DFT results

With PBE, we obtain for Mg2Ga2O5 in P21/m (remark: doubtful) a hole conductivity effective mass (directional harmonic mean) of 2.857 m_e.
With r2SCAN+rVV10, we obtain for a sheet of BiMnSbTe4 (under an in-plane biaxial strain of +1.2%) a hole conductivity effective mass (directional harmonic mean) of 0.285 m_e and a largest local spin magnetic moment μ_spin of 4.366 Bohr magnetons.
With PBE, we obtain for NbTaO5 in Cm ((001)-plane biaxial strain: -2.25%, cell clamped out of plane) a hole conductivity effective mass (directional harmonic mean) of 1.281 m_e, a strain energy of 17.12 meV atom⁻¹ and an avg. in-plane stress (+ = tension) of -6.628 GPa.
Calculations on ZnSiO3 in Ibam with r2SCAN yield a hole conductivity effective mass (directional harmonic mean) of 1.577 m_e.
Calculations on CsCl-type CsBr in Pm-3m (at 1 GPa) with SCAN (remark: doubtful) yield a hole conductivity effective mass (directional harmonic mean) of 1.098 m_e.
With LAK, we obtain for MgZn2O3 in Cm (+2% uniaxial strain along [010]) a hole conductivity effective mass (directional harmonic mean) of 0.867 m_e.
With PBEsol, we obtain for HgCd2MgTe4 in Cm (-1.2% [001] uniaxial strain) a hole conductivity effective mass (directional harmonic mean) of 0.163 m_e, a strain energy of 0.621 meV atom⁻¹ and an applied uniaxial stress (σ > 0 for tension) of -0.450 GPa.
With r2SCAN, we obtain for InSc2YN4 in Pmm2 ((001) plane strained biaxially by +1%) a hole conductivity effective mass (directional harmonic mean) of 0.397 m_e, a strain energy of 3.017 meV atom⁻¹ and an avg. in-plane stress (+ = tension) of 4.079 GPa.
With PBEsol, we obtain for MnVSr3O8 in R3m ((0001) plane strained biaxially by +3%) (remark: doubtful) a hole conductivity effective mass (directional harmonic mean) of 3.709 m_e.
Calculations on ordered AlAs0.75Sb0.25 in Cm ((010) plane strained biaxially by +1%) with PBE yield a hole conductivity effective mass (directional harmonic mean) of 0.206 m_e, a strain energy of 1.985 meV atom⁻¹ and an avg. in-plane stress (+ = tension) of 1.286 GPa.
Calculations on TlLiNiF4 in I4mm with LDA+U yield a hole conductivity effective mass (directional harmonic mean) of 1.293 m_e and a largest local spin magnetic moment μ_spin of 1.756 Bohr magnetons.
Calculations on SrCaTiO4 in I4mm with RPBE yield a hole conductivity effective mass (directional harmonic mean) of 1.512 m_e.
With mBJ, we obtain for InScY2N4 in R3m a hole conductivity effective mass (directional harmonic mean) of 0.520 m_e.
Calculations on ordered Ge0.1Si0.9 in R3m (+1% [1-100] uniaxial strain) with PBE yield a hole conductivity effective mass (directional harmonic mean) of 0.204 m_e, a strain energy of 0.961 meV atom⁻¹ and an applied uniaxial stress (σ > 0 for tension) of 1.524 GPa.
With PBEsol, we obtain for TiHfPb2O6 in P4mm a hole conductivity effective mass (directional harmonic mean) of 0.509 m_e.
With PBE+D3(BJ), we obtain for Mo4SSeTe6 in Pm a hole conductivity effective mass (directional harmonic mean) of 1.345 m_e.
With PBE, we obtain for Al3Ga2P3As2 in Cm ((100)-plane biaxial strain: -4.5%, cell clamped out of plane) a hole conductivity effective mass (directional harmonic mean) of 0.267 m_e, a strain energy of 56.41 meV atom⁻¹ and an avg. in-plane stress (+ = tension) of -9.958 GPa.
Calculations on Ga2YN3 in Immm with PBEsol (remark: doubtful) yield a hole conductivity effective mass (directional harmonic mean) of 0.292 m_e.
With PBE, we obtain for Al3ScO6 in P-3m1 (under an applied pressure of 12 GPa) a hole conductivity effective mass (directional harmonic mean) of 0.826 m_e.
Calculations on TiZrSn2O6 in Pmm2 with rev-vdW-DF2 (remark: doubtful) yield a hole conductivity effective mass (directional harmonic mean) of 0.502 m_e.
Calculations on ordered ZrBr2.5Cl1.5 in P1 with PBE+D3(BJ) (remark: doubtful) yield a hole conductivity effective mass (directional harmonic mean) of 1.600 m_e.
Calculations on HfLi8O6 in R-3 (in the Li8CeO6 lattice) with PBEsol yield a hole conductivity effective mass (directional harmonic mean) of 2.000 m_e.
Calculations on ordered Al0.5Ga1.5O3 in R3 ((0001) plane strained biaxially by -1.5%) with LDA yield a hole conductivity effective mass (directional harmonic mean) of 1.359 m_e, a strain energy of 6.725 meV atom⁻¹ and an avg. in-plane stress (+ = tension) of -7.915 GPa.
Calculations on Ti2La3N3O4 in I-4m2 (+2% [110] uniaxial strain) with LAK yield a hole conductivity effective mass (directional harmonic mean) of 0.621 m_e.